{"compound": "thallium calcium plutonium oxide (Tl₄CaPu₃O₁₂)", "space_group": "No. 229", "method": "r2SCAN+U", "sizes of spin moments (with spin-orbit coupling, Pu) [μB]": 1.81, "net spin moment (with spin-orbit coupling) [μB per formula unit]": 5.64}